Calculated properties

Sn4MoLaBa10P12 (P1, No. 1) was studied in r2SCAN+rVV10, where its K_0 equals 37 GPa.
Within RPBE, a (310) slab of Al12Si (Im-3, No. 204) is found to have a nitrogen adsorption energy calculated with the RPBE functional of -1.18 eV.
Within r2SCAN, a (10-10) slab of AlV4C3 MAX phase is found to have a vacuum work function of 4.25 eV.
A (11-22) slab of Zr5Sb3O (P6_3/mcm, No. 193) was studied in r2SCAN, where its surface energy equals 0.96 J/m2.
Na2Ti4O9 (P21/m) was studied in HSE06, where its computed smallest direct band-gap energy E_g,dir equals 4.90 eV.
TiBe2N2 (P6_3/mmc, No. 194) was studied in r2SCANh, where its computed bandgap equals 1.31 eV.
Within HSE06, ThLaGeSi3 (Imm2, No. 44) is found to have a density ρ of 6.78 g cm⁻³ and an E_hull (compound itself excluded from the hull) of 41 meV atom⁻¹.
Within r2SCAN, Zn6Ba5TlLi5K6GeF36 (Cm, No. 8) is found to have a volume of 13.5 Å³/atom.
rock salt ThN was studied in r2SCAN+rVV10, where its density ρ equals 11.93 g cm⁻³, its cohesive energy equals 7.37 eV atom⁻¹ and its Fermi-level density of states equals 0.503 per eV per atom. In the lab, it shows a density of 11.9 g/cm³ and a cohesive energy of 1426 kJ/mol (heats of formation).
Within HSE06, SnSrSe2 (Fd-3m, No. 227) is found to have a computed bandgap of 2.04 eV.
A (100) slab of Y4Sb3O (I-42d, No. 122) was studied in r2SCAN, where its surface energy equals 0.71 J/m2.
PrClF2 (P-3m1) was studied in r2SCAN+rVV10 (remark: 4f moments left out), where its total magnetic moment per atom equals 0.00 Bohr magnetons per atom.
BiBO3 (R-3c) was studied in HSE06 with spin-orbit coupling, where its E_g,dir − E_g (HSE06+SOC) equals 0.00 eV and its HSE06 band gap reduction due to spin-orbit coupling equals 0.73 eV.
Interstitial H in W2ScB4 (Immm, No. 71) was studied in r2SCAN, where its Δμ_tot of the cell upon incorporation of a single H atom equals 0.00 μB.
A (120) slab of WZnMg2N4 (Pmn2_1, No. 31) was studied in r2SCAN+rVV10, where its surface energy equals 1.46 J/m2.
Ce16Cu2Zr3O40 (I4/m) was studied in r2SCAN, where its K_0 equals 195 GPa.
Within r2SCAN, Ag11CuV12F72 (P2/m) is found to have a ΔH_f of -2.55 eV atom⁻¹.
CdZnSnGeN4 (Pc) was studied in r2SCAN+rVV10, where its total magnetic moment per atom equals 0.00 Bohr magnetons per atom.
A (11-20) slab of ScYSe3 (R3c, No. 161) was studied in r2SCAN, where its surface energy equals 0.70 J/m2.
CoScTe (F-43m) was studied in rev-vdW-DF2, where its ΔH_f equals -0.82 eV atom⁻¹.
Within rev-vdW-DF2, ordered Na0.875Li0.125PtAsS2 (P1, No. 1) is found to have a ΔH_f of -0.65 eV atom⁻¹.
Within a calculation of the electrons' pair interaction (RPA screening on LDA's bands, with Morel-Anderson retardation), Pd2W (I4/mmm, No. 139) is found to have a Coulomb pseudopotential μ* for a phonon energy of 25 meV of 0.13.
In2SiB6O12 (R-3) was studied in DD-RSH-CAM, where its computed electronic band gap from the dielectric-dependent range-separated hybrid DD-RSH-CAM equals 5.65 eV.
Within r2SCAN+rVV10, GaBe2CuTe4 (I-42m, No. 121) is found to have a K_0 of 60 GPa.
A (111) slab of WLaN3 (Pna2_1, No. 33) was studied in r2SCAN (remark: may be polar), where its surface energy equals 1.51 J/m2.
Within r2SCAN+rVV10, a (120) slab of Ba4Sb2Te (Cc, No. 9) is found to have a surface energy of 0.64 J/m2.
Within r2SCAN, Au6Pd17Ti3Mg2 (P-1, No. 2) is found to have a total magnetic moment per atom of 0.00 Bohr magnetons per atom.
Within r2SCAN+rVV10, Sc2TeSe2 (Imm2) is found to have a total magnetic moment per atom of 0.00 Bohr magnetons per atom.
La3Si6N11 (P4bm, No. 100) was studied in the study of doping limits (r2SCAN, against HSE06's band edges), where its p-type doping limit above the VBM equals 1.01 eV and its CBM energy minus n-type Fermi-level pinning energy equals 0.63 eV.
Within r2SCAN+rVV10, Sr4LiAsTe2Se (P6_3/mmc, No. 194) is found to have a ΔH_f of -1.83 eV atom⁻¹.
Within r2SCAN+rVV10, ZnTiN2 (Pmc21) is found to have a volume of 11.9 Å³/atom.
Within r2SCAN+rVV10, WCuAgTe4 (I222, No. 23) is found to have a ΔH_f of -0.01 eV atom⁻¹.